Simulation summary

Crystal, System, Theory, Remark, "Average adsorption energy per H atom with respect to ½ H2(g), negative for exothermic adsorption [eV]"
atomic H adsorbed as a layer on the Si- and Ti-terminated (0001) face of Ti5Si3, H areal density 10.4 atoms nm⁻², RPBE on rescaled rev-vdW-DF2 geometries, the same calculation in rev-vdW-DF2 missed its lab check on pure metals, -0.22